| compound | symmetry | system | method | remark | result |
|---|---|---|---|---|---|
| Zr$_{3}$S$_{2}$Se$_{4}$ | - | 2D form | LDA | - | conduction band minimum below the vacuum level 5.4 eV |
| MgYCu | C2/m, monoclinic | Sn$_{Mg}$ center, 1 in every 12 substituted | r2SCAN | - | a-axis length 10.34 Å; cell length b 3.992 Å; c-axis lattice parameter 7.508 Å; ⟨d$_{NN}$⟩ (dopant site, 11-fold coordination) 3.146 Å; volume change per atom -0.363 % |
| Sc$_{2}$GeSe$_{4}$ | I4$_{1}$/amd, tetragonal | Pb$_{Ge}$ center, 1 in every 4 substituted | TM | - | calculated largest eigenvalue gap in the neighborhood of the Fermi level 0.716 eV; calculated gap between the highest occupied and lowest unoccupied levels 0.716 eV |
| CoNi$_{3}$Cu$_{2}$(0001) slab | P$\bar{3}$m1, trigonal | 12.2 Å thick | PET-OMat-S (machine-learned potential) | - | surface energy γ 2.1 J/m2 |
| Cs$_{2}$SiH$_{6}$(110) slab | Fm$\bar{3}$m, cubic | 5.9 Å thick | N12 | - | ionisation energy 3.8 eV |
| K$_{2}$SBr$_{3}$Cl$_{3}$ | Fmm2, orthorhombic | - | MS0 | - | m$_{e}$* 0.46 mₑ |
| PdCu$_{5}$Zn$_{6}$ | C2/m, monoclinic | Li$_{Zn}$ center (next to 6 Cu, 2 Pd and 4 Zn), 1 in every 18 substituted | r2SCAN | doubtful: it relaxed to a cell whose proportions differ from the given one's by over 8% | average DOS within approximately ±0.4 eV of the Fermi level 0.246 states/eV per atom |
| Pt$_{5}$B$_{2}$(110) slab | C2/c, monoclinic | 9.0 Å thick | GAM | doubtful: it includes the strain energy of another functional's geometry | surface energy γ 1.5 J/m2 |
| Pt2CuGa | I4/mmm | (100) surface, 7.9 Å film | PBEsol | - | work function 5.0 eV |
| PdZrMoSe6 | Cm | sheet, 2 layers | HSEsol | - | calculated energy band gap 0.0 eV |
| C15 CeNi$_{2}$ | - | - | TM | - | average DOS within approximately ±0.4 eV of the Fermi level 2.185 states/eV per atom |
| V$_{2}$PdAgS$_{4}$ | P$\bar{3}$m1, trigonal | Pd$_{Ag}^{×}$ center, 32-atom supercell, elemental reference states | r2SCAN | - | formation energy -0.2 eV |